DFT results

[r2SCAN+rVV10] amorphous InGaZnO₄ with a surface OH density of 6.9 nm⁻², gain peak (mostly the antisymmetric C-H stretch of CH3 bonded to C) in the infrared difference spectrum (after less before, reacting groups only, field normal to the surface, 20 cm-1 line width) of the step O-H* + Si(OEt)4 → O-Si(OEt)3* + EtOH, lateral cell size 1.2 nm² (remark: not checked against measurements; one small patch, and a learned potential made the glass; the product may have lower forms): IR intensity gained per cell (single-line equivalent at equal height) = 35 km/mol
[r2SCAN+rVV10] otherwise hydrogen-covered silicon (110) face, gain peak (mostly the umbrella of CH3 bonded to Si) in the infrared difference spectrum (after less before, reacting groups only, field normal to the surface, 20 cm-1 line width) of the step Ga(CH3)3(g) → Ga(CH3)2* + CH3* (at two bonded surface atoms (bare Si and bare Si)), lateral cell size 1.3 nm² (remark: not checked against measurements; the product may have lower forms): IR intensity gained per cell (single-line equivalent at equal height) = 4.9 km/mol
[r2SCAN+rVV10] low-cristobalite SiO₂(101) (single-silanol coverage: 4.9 nm⁻²), gain peak (mostly the symmetric C-H stretch of CH3 bonded to O) in the infrared difference spectrum (after less before, reacting groups only, field normal to the surface, 20 cm-1 line width) of the step O-Hf(OMe)3* + H2O → O-Hf(OH)(OMe)2* + MeOH (earlier: Hf(OMe)4 monomer binds at O-H and loses OMe as MeOH), lateral cell size 1.6 nm² (remark: not checked against measurements; the product may have lower forms): IR intensity gained per cell (single-line equivalent at equal height) = 4.1 km/mol
[r2SCAN+rVV10] W(110) (clean), gain peak (mostly the umbrella of CH3 bonded to Si) in the infrared difference spectrum (after less before, reacting groups only, field normal to the surface, 20 cm-1 line width) of the step SiMe3(NMe2) → SiMe3* + NMe2*, lateral cell size 1.1 nm² (remark: not checked against measurements; the product may have lower forms): IR intensity gained per cell (single-line equivalent at equal height) = 1.2 km/mol
[r2SCAN+rVV10] hydroxylated m-HfO₂(001) with 7.6 bridging OH/nm², gain peak (mostly the O-H stretch of hydrogen-bonded OH bonded to two Hf; the higher in wavenumber of 2 such) in the infrared difference spectrum (after less before, reacting groups only, field normal to the surface, 20 cm-1 line width) of the step O-H* + MoO2Cl2 → O-MoO2Cl* + HCl, lateral cell size 1.1 nm² (remark: not checked against measurements; the product may have lower forms): IR intensity gained per cell (single-line equivalent at equal height) = 2.4 km/mol
[r2SCAN+rVV10] Ru(0001) (clean), gain peak (mostly the antisymmetric C-H stretch of CH3 bonded to N; the higher in wavenumber of 2 such) in the infrared difference spectrum (after less before, reacting groups only, field normal to the surface, 20 cm-1 line width) of the step Hf(NMe2)4 → Hf(NMe2)3* + NMe2*, lateral cell size 1.0 nm² (remark: not checked against measurements; the product may have lower forms): IR intensity gained per cell (single-line equivalent at equal height) = 7.8 km/mol
[r2SCAN+rVV10] hydroxylated α-Al2O3(0001), with 15.3 bridging OH per nm², gain peak (mostly the symmetric C-H stretch of CH2 bonded to two C) in the infrared difference spectrum (after less before, reacting groups only, field normal to the surface, 20 cm-1 line width) of the step Ru(chd)(CO)3 → Ru(chd)(CO)2* + CO (chd = 1,3-cyclohexadiene), 1.4 nm² cell (remark: not checked against measurements; the product may have lower forms): IR intensity gained per cell (single-line equivalent at equal height) = 50 km/mol
[r2SCAN+rVV10] otherwise hydrogen-covered germanium (110) face, gain peak (mostly the scissor of BH2 bonded to Ge) in the infrared difference spectrum (after less before, reacting groups only, field normal to the surface, 20 cm-1 line width) of the step BH3(g) → BH2* + H* (at two bonded surface atoms (bare Ge and bare Ge)), lateral cell size 1.4 nm² (remark: not checked against measurements; the product may have lower forms): IR intensity gained per cell (single-line equivalent at equal height) = 13 km/mol
[r2SCAN+rVV10] Mo(110) (clean), gain peak (mostly the symmetric C-H stretch of CH3 bonded to C) in the infrared difference spectrum (after less before, reacting groups only, field normal to the surface, 20 cm-1 line width) of the step EtSH → SEt* + H* (EtSH dissociates at a bond to H), lateral cell size 1.1 nm² (remark: not checked against measurements; the product may have lower forms): IR intensity gained per cell (single-line equivalent at equal height) = 4.4 km/mol
[r2SCAN+rVV10] Al(111) (clean), gain peak (mostly the antisymmetric C-H stretch of CH2 bonded to C and Ru) in the infrared difference spectrum (after less before, reacting groups only, field normal to the surface, 20 cm-1 line width) of the step Ru(dmbd)(CO)3 → Ru(dmbd)(CO)2* + CO* (dmbd = 2,3-dimethylbutadiene), lateral cell size 1.1 nm² (remark: not checked against measurements; the product may have lower forms): IR intensity gained per cell (single-line equivalent at equal height) = 2.3 km/mol
[r2SCAN+rVV10] clean Si0.5Ge0.5(001)-2×1, gain peak (mostly the Si-H stretch of SiH bonded to two Ge and Si) in the infrared difference spectrum (after less before, reacting groups only, field normal to the surface, 20 cm-1 line width) of the step BH3(g) → BH2* + H* (at the two atoms of one dimer (bare Si and bare Si)), 2.5 nm² cell (remark: not checked against measurements; the product may have lower forms): IR intensity gained per cell (single-line equivalent at equal height) = 7.7 km/mol
[r2SCAN+rVV10] 4H-SiC(0001), with one H on each top Si atom, gain peak (mostly the rock of CH3 bonded to N; the highest in wavenumber of 3 such) in the infrared difference spectrum (after less before, reacting groups only, field normal to the surface, 20 cm-1 line width) of the step Si-H* + Hf(NMe2)4 → Si-Hf(NMe2)3* + HNMe2, 1.0 nm² cell (remark: not checked against measurements; the product may have lower forms): IR intensity gained per cell (single-line equivalent at equal height) = 5.7 km/mol
[r2SCAN+rVV10] TiN(111) with a full layer of NH in place of the next N layer, gain peak (mostly the N-H stretch of weakly hydrogen-bonded NH bonded to three Ti) in the infrared difference spectrum (after less before, reacting groups only, field normal to the surface, 20 cm-1 line width) of the step N-H* + MoO2Cl2 → N-MoO2Cl* + HCl, lateral cell size 0.9 nm² (remark: not checked against measurements; an idealized termination; the product may have lower forms): IR intensity gained per cell (single-line equivalent at equal height) = 46 km/mol